DFT results

We ran GW (G₀W₀@r2SCAN) on Ba2PbZrO6 (P4/mbm, No. 127) (start: r²SCAN) and found that its computed band gap is 2.11 eV.

We ran r2SCAN+rVV10 on K3Pt2H8 (P4/mmm, No. 123) and found that its magnetic moment is 0.00 μB per atom.

We ran r2SCAN+rVV10 on Nb2PN (P-6m2) and found that its formation energy is -1.08 eV per atom.

When CsBr2F (P4/mmm, No. 123) is calculated with rev-vdW-DF2, the magnetic moment is 0.00 μB per atom.

We ran r²SCAN on Y2CH2 (P-3m1, No. 164) and found that its magnetic moment is 0.00 μB per atom.

We ran r²SCAN on beta-VO(PO4) (Pnma, No. 62) and found that its magnetic moment is 0.00 μB per atom.

When Th2CN (I41/amd, No. 141) is calculated with r²SCAN, the magnetic moment is 0.00 μB per atom.

When TlSbSe2 (R3m, No. 160) (gap: HSE06, wavelength: 589, thickness: 500) is calculated with r2SCAN with independent particles and HSE06's gap, at 589 nm, the refractive index at 589 nm is 5.37 and the birefringence at 589 nm is 0.274.

When CsRbAu2 (Fm-3m) is calculated with r²SCAN, the volume is 36.9 Å³ per atom.

When PbFCl-type CaHBr is calculated with G₀W₀@r2SCAN (with r2SCAN's spin-orbit coupling added), the computed least direct gap by G0W0 with spin-orbit coupling is 6.71 eV and the computed excess of the least direct gap over the band gap by G0W0 with spin-orbit coupling is 0.13 eV.

When Ba4SbTe2F7 (P3m1, No. 156) is calculated with HSE06+D3, the magnetic moment is 0.00 μB per atom.

In experiments on PbI2 (CdI2 type, P-3m1), the formation enthalpy is -175 kJ/mol. When 12R-PbI2 (R-3m) is calculated with rev-vdW-DF2, the formation energy is -0.63 eV per atom.

When RbCdAs (P4/nmm, No. 129) is calculated with r2SCAN+rVV10 with independent particles and r2SCAN+rVV10's gap, the electronic permittivity by independent particles is 9.49 and the spread of the onset of absorption between polarisations is 0.62 eV.

We ran anisotropic Eliashberg theory in PBEsol on SrPtGe (P213, No. 198) and found that its superconducting temperature by anisotropic Eliashberg theory is 0.0 K.

When NbCuBe (Imma, No. 74) is calculated with r²SCAN, the computed band gap is 0.00 eV.

When Ba2GaO3F (I4mm, No. 107) is calculated with r2SCAN+rVV10, the energy above competing phases is 38 meV/atom.